First-principles data

Task: estimate the DFT (PBEsol) result for Nd3SrN (Pm-3m).
Answer: mass density 6.749 g/cm³, average nearest-neighbor distance ⟨dNN⟩ 2.753 Å, unit-cell parameter a 5.085 Å and average Sr-site bond length (12 nearest neighbors) 3.595 Å

Task: estimate the DFT (PBEsol) result for Ba2IrNiO6 (Fm-3m).
Answer: mass density 8.182 g/cm³, average nearest-neighbor distance ⟨dNN⟩ 2.130 Å, unit-cell parameter a 7.961 Å and average Ba-site bond length (12 nearest neighbors) 2.815 Å

Q: What does DFT (r2SCAN) give for TaNb5Te6 (P-62m)?
A: The mass density is 9.029 g/cm³, the average nearest-neighbor distance ⟨dNN⟩ is 2.810 Å, the unit-cell parameter a is 6.377 Å, the unit-cell edge length c is 7.368 Å, the mean Nb–neighbor distance (6 nearest neighbors) is 2.814 Å and the mean Ta–neighbor distance (6 nearest neighbors) is 2.807 Å.

Q: What does r2SCAN+D3(BJ) give for AlTe (R-3m)?
A: The mass density is 4.097 g/cm³, the average nearest-neighbor distance ⟨dNN⟩ is 2.608 Å, the unit-cell parameter a is 4.091 Å, the unit-cell edge length c is 25.93 Å and the average Al-site bond length (4 nearest neighbors) is 2.641 Å.

Task: estimate the DFT (r2SCAN) result for SrY2P (R-3m).
Answer: mass density 3.612 g/cm³, average nearest-neighbor distance ⟨dNN⟩ 3.061 Å, unit-cell parameter a 3.981 Å, unit-cell edge length c 29.78 Å and average Sr-site bond length (12 nearest neighbors) 4.062 Å

Task: estimate the hybrid DFT (HSE06) result for CsAgO2 (Pmmm).
Answer: mass density 5.682 g/cm³, average nearest-neighbor distance ⟨dNN⟩ 2.303 Å, unit-cell parameter a 3.141 Å, b-axis lattice constant 4.117 Å, unit-cell edge length c 6.165 Å and average Cs-site bond length (10 nearest neighbors) 3.154 Å

Q: What does hybrid DFT (HSE06) give for Li2V2SeS5 (P1)?
A: The mass density is 2.523 g/cm³, the average nearest-neighbor distance ⟨dNN⟩ is 2.183 Å, the unit-cell parameter a is 6.485 Å, the b-axis lattice constant is 6.536 Å, the unit-cell edge length c is 6.753 Å and the mean nearest-neighbour (NN) separation for selenium is 2.162 Å.

Task: estimate the DFT (PBEsol) result for Ca2LuS3 (P-3m1).
Answer: mass density 4.671 g/cm³, average nearest-neighbor distance ⟨dNN⟩ 2.730 Å, unit-cell parameter a 3.873 Å, unit-cell edge length c 9.612 Å and average Lu-site bond length (6 nearest neighbors) 2.693 Å

Task: estimate the DFT (r2SCAN) result for HfSc3Ir2 (Fmm2).
Answer: mass density 9.630 g/cm³, average nearest-neighbor distance ⟨dNN⟩ 2.751 Å, unit-cell parameter a 5.850 Å, b-axis lattice constant 8.931 Å, unit-cell edge length c 9.212 Å and average Ir-site bond length (10 nearest neighbors) 2.805 Å

Task: estimate the DFT (r2SCAN) result for LiAgGa2Se4 (I-4).
Answer: mass density 4.907 g/cm³, average nearest-neighbor distance ⟨dNN⟩ 2.463 Å, unit-cell parameter a 5.950 Å, unit-cell edge length c 10.90 Å, mean Ag–neighbor distance (4 nearest neighbors) 2.647 Å and mean Li–neighbor distance (4 nearest neighbors) 2.558 Å

Task: estimate the DFT (r2SCAN) result for cubic Hf3N4 (I-43d) (-3% uniaxial strain along [110]).
Answer: mass density 13.17 g/cm³, average nearest-neighbor distance ⟨dNN⟩ 2.169 Å, shortest Hf nearest-neighbour distance 2.169 Å, distance from hafnium to the furthest atom in its first coordination sphere 2.520 Å and mean ε_trans 0.933 %
As measured, unstrained Hf3N4 (cubic (c-Hf3N4), I-43d) has a density of 13.06 g/cm³.

Task: estimate the DFT (r2SCAN) result for SrLaZnIn (F-43m).
Answer: mass density 5.576 g/cm³, average nearest-neighbor distance ⟨dNN⟩ 3.401 Å, unit-cell parameter a 7.854 Å and average Sr-site bond length (8 nearest neighbors) 3.401 Å

Q: What does DFT (r2SCAN) give for Cs2ThAu2Se4 (C2/m)?
A: The mass density is 6.673 g/cm³, the average nearest-neighbor distance ⟨dNN⟩ is 2.859 Å, the unit-cell parameter a is 18.40 Å, the b-axis lattice constant is 4.429 Å, the unit-cell edge length c is 8.067 Å and the β angle of the conventional unit cell is 113.9 °.

Q: What does DFT (r2SCAN) give for WAg8 (I4/mmm)?
A: The mass density is 11.23 g/cm³, the average nearest-neighbor distance ⟨dNN⟩ is 2.812 Å, the unit-cell parameter a is 10.49 Å, the unit-cell edge length c is 2.812 Å and the average W-site bond length (12 nearest neighbors) is 2.942 Å.

Task: estimate the DFT (r2SCAN) result for Sc4Zr2Pd5Pt (C2/m).
Answer: mass density 8.037 g/cm³, average nearest-neighbor distance ⟨dNN⟩ 2.740 Å, unit-cell parameter a 5.556 Å, b-axis lattice constant 15.06 Å, unit-cell edge length c 5.556 Å and β angle of the conventional unit cell 104.4 °

Task: estimate the DFT (r2SCAN) result for Na4Br3F (Pm-3m).
Answer: mass density 3.076 g/cm³, average nearest-neighbor distance ⟨dNN⟩ 2.871 Å, unit-cell parameter a 5.742 Å, mean F–neighbor distance (6 nearest neighbors) 2.871 Å and mean Br–neighbor distance (6 nearest neighbors) 2.871 Å

Task: estimate the DFT (r2SCAN) result for Cd4SSeTe2 (P3m1).
Answer: mass density 5.459 g/cm³, average nearest-neighbor distance ⟨dNN⟩ 2.677 Å, unit-cell parameter a 4.446 Å, unit-cell edge length c 14.49 Å and average Cd-site bond length (4 nearest neighbors) 2.726 Å

Q: What does DFT (PBEsol) give for Sr2PdAlGa2 (P-6m2)?
A: The mass density is 5.012 g/cm³, the average nearest-neighbor distance ⟨dNN⟩ is 2.785 Å, the unit-cell parameter a is 4.361 Å, the unit-cell edge length c is 9.011 Å, the mean Ga–neighbor distance (3 nearest neighbors) is 2.518 Å and the mean Al–neighbor distance (3 nearest neighbors) is 2.518 Å.

Q: What does DFT (r2SCAN) give for Mo2Ru2CoIrSi6 (Fmm2)?
A: The mass density is 7.441 g/cm³, the average nearest-neighbor distance ⟨dNN⟩ is 2.385 Å, the unit-cell parameter a is 7.946 Å, the b-axis lattice constant is 8.036 Å, the unit-cell edge length c is 11.38 Å and the mean Co–neighbor distance (8 nearest neighbors) is 2.361 Å.

Q: What does DFT (PBEsol) give for Ti4BN3 (R-3m)?
A: The mass density is 5.217 g/cm³, the average nearest-neighbor distance ⟨dNN⟩ is 2.124 Å, the unit-cell parameter a is 3.003 Å, the unit-cell edge length c is 29.88 Å and the average B-site bond length (6 nearest neighbors) is 2.191 Å.

Task: estimate the DFT (r2SCAN) result for Cu2CdSnSSe3 (Cm).
Answer: mass density 5.500 g/cm³, average nearest-neighbor distance ⟨dNN⟩ 2.396 Å, unit-cell parameter a 8.174 Å, b-axis lattice constant 8.183 Å, unit-cell edge length c 6.964 Å and β angle of the conventional unit cell 125.6 °

Task: estimate the DFT (r2SCAN) result for AgAcPb2Se4 (I4/mmm).
Answer: mass density 7.607 g/cm³, average nearest-neighbor distance ⟨dNN⟩ 3.040 Å, unit-cell parameter a 6.160 Å, unit-cell edge length c 12.26 Å and average Ag-site bond length (6 nearest neighbors) 3.052 Å

Task: estimate the DFT (r2SCAN) result for CoNiW2As4 (P-3m1).
Answer: mass density 10.86 g/cm³, average nearest-neighbor distance ⟨dNN⟩ 2.421 Å, unit-cell parameter a 3.456 Å, unit-cell edge length c 11.60 Å and average As-site bond length (6 nearest neighbors) 2.470 Å

Q: What does DFT (r2SCAN) give for MgTi2Ta (Cmmm)?
A: The mass density is 6.736 g/cm³, the average nearest-neighbor distance ⟨dNN⟩ is 2.792 Å, the unit-cell parameter a is 3.484 Å, the b-axis lattice constant is 4.528 Å, the unit-cell edge length c is 9.405 Å and the average Ti-site bond length (12 nearest neighbors) is 3.018 Å.